At the r2SCAN level, CeMnAsO (P4/nmm) shows an effective mass of holes in the a–b plane of 6.7 m0.
According to r2SCAN+rVV10, RbMgIn2Cl5 (Immm) has an effective mass of holes in the c direction of 0.40 m0, a m_h* along a of 3.6 m0 and a b-axis hole mass m_h,b of 5.0 m0.
At the r2SCAN+rVV10 level, Ba2TeS (Pmmn) shows a m_h* along a of 0.46 m0, a b-axis hole mass m_h,b of 0.80 m0 and an effective mass of holes in the c direction of 1.1 m0.
At the r2SCAN level, Cu2InAlS4 (I-42m) shows an effective mass of holes in the a–b plane of 0.93 m0 and an effective mass of holes in the c direction of 1.4 m0.
According to r2SCAN, SrRuIrO6 (P312) has an effective mass of holes in the a–b plane of 19 m0 and an effective mass of holes in the c direction of 29 m0.
According to r2SCAN, RbLu(SeO3)2 (P63mc) has an effective mass of holes in the a–b plane of 4.6 m0 and an effective mass of holes in the c direction of 2.0 m0.
According to r2SCAN+rVV10, C4H20I8N2O4Sb2 (P21/c) has a hole mass 3° off [10−1] of 0.56 m0, a b-axis hole mass m_h,b of 0.58 m0 and a hole effective mass at 24° from the normal to the bc plane of 0.80 m0.
At the r2SCAN level, CsMg3ZnP3 (Pmm2) shows a m_h* along a of 1.3 m0, an effective mass of holes in the c direction of 1.4 m0 and a b-axis hole mass m_h,b of 2.1 m0.
At the r2SCAN level, K3V5S10 (P1) shows a hole effective mass at 17° from the a axis of 2.9 m0, a hole mass 12° off [10−1] of 4.6 m0 and a hole effective mass at 12° from the normal to the ac plane of 8.0 m0.
According to r2SCAN, DyTm5N6 (C2/m) has a hole mass 3° off [10−1] of 0.47 m0 and a hole mass m_h (⊥ to that direction) of 0.48 m0.
At the r2SCAN+rVV10 level, Ag2HgGeSe2S2 (C2) shows a m* of holes at 25° from the normal to (001) of 0.95 m0, a b-axis hole mass m_h,b of 1.1 m0 and a hole mass 7° off [10−1] of 1.6 m0.
At the r2SCAN level, BaWN3 (C2) shows a hole effective mass at 4° from the normal to the bc plane of 0.67 m0, a hole effective mass m_h* at 4° from [001] of 3.0 m0 and a b-axis hole mass m_h,b of 4.2 m0.
At the r2SCAN+U level, Ca2NbVO6 (P21/c) shows a hole effective mass m_h* at 9° from [001] of 7.3 m0, a b-axis hole mass m_h,b of 7.3 m0 and a hole effective mass at 9° from the normal to the bc plane of 8.8 m0.
According to r2SCAN, Rb2BaPuF8 (I-4m2) has an effective mass of holes in the c direction of 20 m0.
According to r2SCAN+rVV10, Cs2Pb2NpS6 (C2/m) has a hole effective mass at 3° from the a axis of 0.80 m0, a b-axis hole mass m_h,b of 0.85 m0 and a m* of holes at 3° from the normal to (001) of 16 m0.
According to r2SCAN, K2OsO2(OH)4 (I4/mmm) has an effective mass of holes in the a–b plane of 2.6 m0.